compound	space group	system	method	result
Ag2HgSnS2Se2	Cm	-	PET-OMat-S (machine-learned potential)	bulk modulus 46 GPa
Nb3TaVN5	Cm	+2% biaxial strain in the (001) plane, other dimensions held	PBEsol	energy relative to the unstrained cell 19.52 meV/atom; mean in-plane stress, positive in tension 14.93 GPa
RuNi2Pt2Pd	P4/mmm	(001) in-plane biaxial strain of -2%	LDA	net moment 0.2 μB per atom
C7H4Br2S	P21/m	-	r²SCAN+D3(BJ)	volume 14 Å³ per atom